Computed values

| Crystal | Symmetry | Functional | Result |
|---|---|---|---|
| Mg8AgAu2 | C2/m | r²SCAN | average Mg Bader charge 1.33 e; average Ag Bader charge -3.15 e; average Au Bader charge -3.74 e |
| TiPTe | Immm | r²SCAN | average Ti Bader charge 1.49 e; average P Bader charge -0.84 e; average Te Bader charge -0.64 e |
| Ba2SnBi2 | Cmc21 | r2SCAN+rVV10 | average Ba Bader charge 1.26 e; average Sn Bader charge -0.17 e; average Bi Bader charge -1.17 e |
| AgPb2Cl5 | C2/c | r2SCAN+rVV10 | average Ag Bader charge 0.60 e; average Pb Bader charge 1.37 e; average Cl Bader charge -0.67 e |
| La4Al13 | C2/m | r²SCAN | average La Bader charge 1.25 e; average Al Bader charge -0.34 e |
| Mg2InBi | P21/m | r2SCAN+rVV10 | average Mg Bader charge 1.47 e; average In Bader charge -1.11 e; average Bi Bader charge -1.83 e |
| TiZn12 | I4/mmm | r²SCAN | average Ti Bader charge 1.25 e; average Zn Bader charge -0.10 e |
| C30H40S2 | P-1 | r2SCAN+rVV10 | average C Bader charge -0.02 e; average H Bader charge 0.00 e; average S Bader charge 0.21 e |
| YbAu | Pm-3m | r²SCAN | average Yb Bader charge 1.40 e; average Au Bader charge -1.40 e |
| LaCeBeN3 | P21/m | r²SCAN | average La Bader charge 1.90 e; average Ce Bader charge 2.01 e; average Be Bader charge 1.69 e; average N Bader charge -1.87 e |
| C20H20Cl2N2O4 | P-1 | r2SCAN+rVV10 | average C Bader charge 0.28 e; average H Bader charge 0.13 e; average O Bader charge -1.21 e; average N Bader charge -1.38 e; average Cl Bader charge -0.29 e |
| Na3AlP3O9N | P213 | r²SCAN | average Na Bader charge 0.90 e; average Al Bader charge 2.62 e; average P Bader charge 3.82 e; average O Bader charge -1.62 e; average N Bader charge -2.25 e |